Computed values

| compound | symmetry | functional | result |
|---|---|---|---|
| Cs3Na(CO3)2 | P-3m1 | r²SCAN | Na-site Vzz 0.72 ×10²¹ V/m²; electric field gradient asymmetry η at the sodium nucleus 0.00; magnitude of the Na quadrupole coupling constant 1.81 MHz; position of the highest-frequency peak in the sodium NQR spectrum 0.906 MHz; C-site Vzz 2.99 ×10²¹ V/m²; electric field gradient asymmetry η at the carbon nucleus 0.00 |
| BaRh2SnGe | I4mm | r²SCAN | plasma frequency 3.17 eV; root-mean-square Fermi velocity 5.92 ×10⁵ m/s; ρλ 30.5 ×10⁻¹⁶ Ω m²; minimum unscreened plasma frequency 2.71 eV; maximum plasma frequency 3.93 eV; ρλ product along the best axis 24.1 ×10⁻¹⁶ Ω m² |
| Y2MnC2 | C2/m | r²SCAN | partial DOS of Y 4d states at EF per eV and Y atom 0.33; partial DOS of Mn 3d states at EF per eV and Mn atom 0.37; partial DOS of C 2p states at EF per eV and C atom 0.15 |
| ZrGeAs | Pnma | r²SCAN | ρλ product along the least favorable axis 44.3 ×10⁻¹⁶ Ω m² |
| NiAlS2 | I2_12_12_1 | r²SCAN | hole effective mass along c 0.91 m_0; b-axis hole effective mass 0.98 m_0; hole effective mass along the a axis 1.7 m_0 |
| HfTi3Sn2C2 | P3m1 | r²SCAN | partial DOS of Hf 5d states at EF per eV and Hf atom 0.52; partial DOS of Ti 3d states at EF per eV and Ti atom 0.76; partial DOS of Sn 5s states at EF per eV and Sn atom 0.020; partial DOS of Sn 5p states at EF per eV and Sn atom 0.20; partial DOS of C 2p states at EF per eV and C atom 0.051 |
| Sr2Pt5Ag5 | Pmmm | r²SCAN | absorptive part ε2 of the interband dielectric function averaged from 800 to 2500 nm 20 |
| Fe5NiAl6 | Cmmm | r²SCAN | nickel site moment -0.07 Bohr magnetons |
| Mn3Fe2 | R-3m | r²SCAN | net magnetization 0.00 μ_B/atom |
| Ta2WCr | P4/mmm | r²SCAN | average partial charge on tantalum by Bader partitioning 0.51 e; average partial charge on tungsten by Bader partitioning -0.80 e; average partial charge on chromium by Bader partitioning -0.23 e |
| Hf2Ta3Ir | P6_3/mmc | r²SCAN | per-atom electron population of the occupied Hf(5d) states 2.9; band center ε_5d − EF of occupied Hf states -1.77 eV; per-atom electron population of the occupied Ta(5d) states 4.1; band center ε_5d − EF of occupied Ta states -2.16 eV; per-atom electron population of the occupied Ir(5d) states 7.8; band center ε_5d − EF of occupied Ir states -3.78 eV |
| SrLaPt | P4/mmm | r²SCAN | bare Drude plasma energy 3.47 eV; lowest principal unscreened plasma frequency 2.90 eV; first (lowest) plasmon energy 10.70 eV; plasmonic figure of merit −ε′/ε″ at 633 nm 0.47; solar absorptivity of the opaque material 45 %; luminous transmittance T_lum for a 10 nm thin film 43 % |